compound; case; theory; remark; switching-induced shift of the electron injection barrier (P away from minus toward the electrode) [eV]
short-circuited Ru(0001)/HfO2(111)/Ru(0001) capacitor with a polar Pca2_1 film; 6 cation planes thick, hcp Ru strained to fit the film, abrupt single-domain model, polarization counted from cubic fluorite, with 1/2 H added for each outermost cation at its top interface, at the bottom electrode; TASK on r2SCAN+rVV10 geometries; "the same calculation in r2SCAN+rVV10 missed its lab check; includes any change in the interface's bonding"; -0.24
shorted Hf0.5Zr0.5O2 FeCAP (Pca21 phase, (001) orientation) with RuAl(110) on both sides; 8 cation planes thick, ordered alloy, CsCl-type RuAl strained to fit the film, abrupt single-domain model, polarization counted from cubic fluorite, with 1/2 O added and 1/2 H added for each outermost cation at its top interface, at the bottom electrode; PBEsol with a finer k-mesh on r2SCAN+rVV10 geometries; "the same calculation in r2SCAN+rVV10 missed its lab check; includes any change in the interface's bonding"; -0.07